DFT results

* MgHgSeTe (R3m), (11-20) surface, 4.4 Å film: WC electron affinity (EA) 3.57 eV
* Fe2PtPd (Pmmm, #47): PW91 DOS within ~0.2 eV of EF 0.633 states/eV per atom, average band velocity magnitude at EF 4.494 10⁵ m/s, degree of spin polarisation around EF -45.35 %, maximum site-projected spin moment 2.910 Bohr magnetons
* tetragonal GeO2 (100) surface, film 6.6 angstroms in thickness: DFT-LDA theoretical Eg (direct) 2.379 eV; vs experiment: bulk GeO2 (rutile, P42/mnm): band gap = 4.6 eV
* Al3BiAsSb (P3m1, #156), Pb substitutional on Al (next to 1 As and 3 Sb), 1 in every 12 substituted: HSE06 hybrid DFT theoretical E_LUMO − E_HOMO 0.000 eV